{"compound": "bare Ir(111) slab", "system": "surface Ir atom (bonded to 9 Ir, and to Ti of the adsorbate; level with the adsorbate-free surface's top heavy atom; one of 2 alike) beside reacted TiI4 (split into I2Ti (on Ir) and 2 × I (on Ir)), coverage = 0.98/nm2", "method": "r2SCAN ΔSCF on r2SCAN+rVV10 geometries", "remark": "its lab check passed, but had no case like this; other products may be lower", "core-level Ir 4f7/2 binding energy (from the Fermi level, calibrated to one measured line) [eV]": 60.48, "core-level Ir 4f7/2 binding-energy shift (relative to the substrate's own line) [eV]": -0.33, "initial-state part of the Ir 4f7/2 shift (relative to the substrate's own line) [eV]": -0.51, "final-state (screening) part of the Ir 4f7/2 shift (relative to the substrate's own line) [eV]": 0.18}